DFT results

Compound; Case; Method; Remark; Core-level As 3d5/2 binding energy (from the vacuum level of the adsorbate-free surface, calibrated to one measured line) [eV]
bare m-ZrO2(-111) surface; As atom (bonded to 3 H, and to Zr of the surface) of intact adsorbed AsH3, surface coverage 0.75 nm⁻²; PBEsol ΔSCF on r2SCAN+rVV10 geometries; "its lab check passed, but had no case like this; its calibration, in a metal, may not carry over"; 48.30
bare GaAs(110); "surface As atom (bonded to 3 Ga, and to Zr of the adsorbate; 0.1 Å below the adsorbate-free surface's top heavy atom) beside intact adsorbed ZrCp(NMe2)3, coverage 0.74 per nm²"; HSE06 ΔSCF on r2SCAN+rVV10 geometries; "its lab check passed, but had no case like this; its calibration, in a metal, may not carry over"; 45.38